Calculated properties

DFT (r2SCAN) run on BeFeNb (#74) finished: crystal elongation from the Wulff construction = 1.01, flatness of the crystal's equilibrium form = 1.003, Wulff-shape surface energy Σγ_hkl A_hkl/ΣA_hkl = 2.62 J m-2, formation energy ΔE_f for a 5 nm crystallite = 0.132 eV per atom, Wulff shape sphericity Ψ = 0.98